SnPd$_{3}$ [I4/mmm, No. 139] / HSE06 (remark: doubtful: it includes the strain energy of another functional's geometry) / formation enthalpy -0.7 eV per atom
Ge2Sb2SeTe4 [Cm] / r2SCAN+rVV10 (remark: doubtful: it includes the strain energy of another functional's geometry) / formation enthalpy -0.1 eV per atom
In$_{4}$Sc$_{3}$YN$_{8}$ [R3m, No. 160] / HSE06 / formation enthalpy -0.9 eV per atom
Sc2SbSe [Pnma] / HSE06 (remark: doubtful: it includes the strain energy of another functional's geometry) / formation enthalpy -1.5 eV per atom
potassium gold chloride (KAuCl2) [C2/m] / PBEsol / formation enthalpy -1.1 eV per atom
Au4Al [P213] / N12 (remark: doubtful: it includes the strain energy of another functional's geometry) / formation enthalpy -0.2 eV per atom
ordered Hf$_{0.75}$Ti$_{0.25}$As [P3m1, No. 156] / HSE06 (remark: doubtful: it includes the strain energy of another functional's geometry) / formation enthalpy -1.1 eV per atom
YMg$_{2}$As$_{2}$ [P$\bar{3}$m1, No. 164] / HSE06 (remark: doubtful: it includes the strain energy of another functional's geometry) / formation enthalpy -1.0 eV per atom